First-principles data

- CdSiCTe [R3m], (11-20) surface, 3.9 Å film: PBEsol CBM depth below vacuum 4.02 eV
- m-ZrO₂(010), film thickness 10.4 Å: PBEsol CBM depth below vacuum 1.51 eV [measured: ZrO2 (phase not stated): electron affinity 2.5 eV]
- arsenopyrite (FeAsS), (010) surface plane, film thickness 8.4 Å: HSE06 (remark: doubtful: the step to a band edge, which was taken from another method's bands, may not hold here) CBM depth below vacuum 4.47 eV
- InSb (indium antimonide), slab cut parallel to the (110) plane, thickness ≈ 9 Å, As substituted for the outermost Sb: HSE06@PBE CBM depth below vacuum 3.88 eV
- Si3GeSn2 [P3m1], (11-20) surface, 6.3 Å film, hydrogen-capped: PBE CBM depth below vacuum 3.37 eV
- corundum-type In₂O₃(0001), film thickness 9.7 Å: PBE CBM depth below vacuum 5.04 eV [measured: In2O3 (Ia-3): electron affinity 4.5 eV]
- ordered GaTe₀.₅Se₀.₅, 2D sheet, with +0.5% equibiaxial strain applied in the sheet plane: PBEsol (remark: doubtful) CBM depth below vacuum 4.51 eV
- AgCuGa₂O₄ (silver copper gallium oxide) [P-6m2], (11-20) surface plane, film thickness 4.5 Å: PBEsol CBM depth below vacuum 4.30 eV
- CuZn₂As₂O₈(001) [P-1], film thickness 18.8 Å: r²SCAN CBM depth below vacuum 6.05 eV
- M'-YTaO4 [P2/c], (010) surface, 11.1 Å film: HSE06@PBE CBM depth below vacuum 2.78 eV
- V₂O₅ (vanadium oxide), slab cut parallel to the (010) plane, thickness ≈ 12 Å, Se substituted for the outermost O: PBE CBM depth below vacuum 5.25 eV
- Bi₃SbTe₆ [Pm], 2D sheet, 1 ML: HSE06@PBE CBM depth below vacuum 4.10 eV